DFT results

formula	system	method	remark	electrostatic potential step at p = 3×10¹³ cm⁻² [mV]	electrostatic potential step at p = 1×10¹³ cm⁻² [mV]	electrostatic potential step at p = 0.3×10¹³ cm⁻² [mV]	potential step at charge neutrality [mV]
a 4-layer stack of BN in Ab Bc Ab Bc stacking	sites lettered from the bottom, anions in capitals, doped by two symmetric gates, carriers at 300 K, atoms held fixed, steps are vacuum above minus below, each extrapolated to the plane midway between the outermost atoms	r²SCAN+rVV10	this method missed its lab check	15.0	42.5	80.5	115.8